amorphous HfO$_2$ surface bearing 6.7 OH groups per nm², reaction O-H* + HfCp(NMe2)3 → O-Hf(C5H5)(NMe2)2* + HNMe2 (HfCp(NMe2)3 = (cyclopentadienyl)tris(dimethylamido)hafnium) at a full inhibitor layer of butylphosphonic acid (bound by BuPO3H2 + OH* → PC4H10O3* + H2O; 3.3 per nm²), 1.19 nm² slab cell, gas phase at 10 Pa / transition-state theory on optB88-vdW//r²SCAN+rVV10 (remark: not checked against measurements; from a constrained structure, not a true saddle; one patch of a glass that a learned potential made; with estimated vibrations) / log10 of the rate constant of the reaction from the adsorbed state in s⁻¹ (250 °C) -37.9
amorphous SiO$_2$ with 4.1 Si-CH$_3$ groups/nm², C atom (in C5H10O2; bonded to 3 H and C; one of 3 alike) of reacted tBuCOOH (turned into C6H13O2 (with CH3 from the slab, on Si)), at a coverage of 0.69/nm² / PBEsol ΔSCF on r²SCAN+rVV10 geometries (remark: not checked against measurements; one small patch, and a learned potential made the glass; other products may be lower) / core-level C 1s binding-energy shift (relative to C bonded to 3 H and C in gaseous tBuCOOH) -1.26 eV
dimerized Si(100) (2×1) with a monolayer of H, one on each dimer atom, Zr atom (bonded to 4 Cl and H) of intact adsorbed ZrCl4, at a coverage of 0.85/nm² / HSE06 ΔSCF on r²SCAN+rVV10 geometries (remark: its lab check passed, but had no case like this; its calibration, in a metal, may not carry over; less sure, as electrons probably drifted into a level that the hole pulls down; less sure for a transition metal in a compound) / core-level Zr 3d5/2 binding energy (from the vacuum level of the adsorbate-free surface, calibrated to one measured line) 187.48 eV
c-BP, Na dopant on a B site / G0W0@r²SCAN + r²SCAN relaxation energies (remark: not converged with the cell's size; not checked against measurements) / transition level above valence band (+1/0) 0.65 eV / transition level above valence band (0/-1) 1.57 eV